formula, space group, theory, result
MnAu6Sn, P4/mmm, r2SCAN meta-GGA, theoretical E_g 0.0 eV
Ac2MnNpO8, P-1, r2SCAN shifted to the HSE06 gap, refractive index n (λ → ∞) 2.15; high-frequency relative permittivity 4.64; n(589 nm) 2.26; long-wavelength birefringence 0.238; Δn at 589 nm 0.265; direct absorption onset at α = 1 μm⁻¹ 2.45 eV